Calculated properties

WCr8 in I4/mmm, (110) surface, 6.1 Å film by WC → work function 4.7 eV
Rh2Pd3 in R-3m, #166, (0001) face, 11.1-Å-thick slab by HSE03 → work function 5.1 eV
ordered Hf0.5Ti0.5S0.5Se1.5 in C2/m, #12, 2D sheet, 2L by SOGGA → work function 5.4 eV
GaP in R-3m, (0001) surface, 12.7 Å film by DFT-HSE06 (remark: doubtful: the k-mesh, or the interpolation on it, may be too coarse) → work function 4.4 eV; vs experimental value: GaP (F-43m): work function = 4.7 eV
Hf2Mn3Ge in P6_3/mmc, #194, (10-10) face, 4.3-Å-thick slab by PBEsol+SOC (remark: doubtful) → work function 3.9 eV
half-Heusler TaCoSn, (110) face, 10.4-Å-thick slab by DFT-r2SCAN → work function 4.5 eV
PtAgBi2 in P-3m1, (10-10) surface, 7.7 Å film by r2SCAN+SOC → work function 4.3 eV
Ba4Au3, (10-11)-oriented film, thickness of about 9 Å, with substitution of the outermost Ba by Sr by DFT-r2SCAN → work function 2.7 eV
MgHfZrAg in P4mm, #99, (110) face, 6.7-Å-thick slab by DFT-HSE06 → work function 3.6 eV
Sc3Ta2NbC6 in C2/m, #12, (010) face, 9.5-Å-thick slab by HSEsol+SOC → work function 3.7 eV
Zr4TaN4 in I4/m, #87, (001) face, 4.6-Å-thick slab by rev-vdW-DF2 → work function 3.2 eV
SrCa2Zn2Ga2 in R-3m, (11-20) surface, 9.0 Å film by DFT-PBEsol → work function 3.3 eV
Y5Zn in P4/mmm, #123, (110) face, 7.5-Å-thick slab by DFT-r2SCAN → work function 3.0 eV
La3N2S in P-3m1, (11-20) surface, 3.8 Å film by DFT-PBEsol → work function 2.4 eV
IrTe5, (010)-oriented film, thickness of about 8 Å, with substitution of the outermost Te by Se by v2-sregTM → work function 5.1 eV
PdNiAu6 in I4/mmm, (100) surface, 6.0 Å film by HISS (remark: doubtful) → work function 5.0 eV